- YGa (Cmcm): DFT (PBEsol) (remark: doubtful) average distance from Ga to its 2 nearest neighbors 2.585 Å
- ordered LuAl0.5Ga0.5C (Pm): DFT (r2SCAN) (remark: doubtful: two programs disagree under PBEsol) average distance from Ga to its 2 nearest neighbors 2.100 Å